DFT results

## bare W(110) surface versus an amorphous Si$_3$N$_4$ surface with 4.3 NH$_2$ per nm² and 4.3 NH per nm², initial uptake of bis(cyclopentadienyl)dihydridomolybdenum after the inhibitor bis(dimethylamino)dimethylsilane (100 Pa; a full layer wherever it stays), precursor at 10 Pa
transition-state theory on r²SCAN+rVV10 (no better than guessing on published processes) results
remark: this method missed its lab check on sticking probabilities; first steps on ideal surfaces, not a film's selectivity; one patch of a glass that a learned potential made; the slab has a lower form; this approach missed its lab check on selectivity; uptake on W(110) may be too high
base-10 logarithm of the uptake rate on W(110) relative to Si$_3$N$_4$ at 150 °C: 15.1
base-10 logarithm of the uptake rate on W(110) relative to Si$_3$N$_4$ at 250 °C: 12.3
base-10 logarithm of the uptake rate on W(110) relative to Si$_3$N$_4$ at 350 °C: 10.4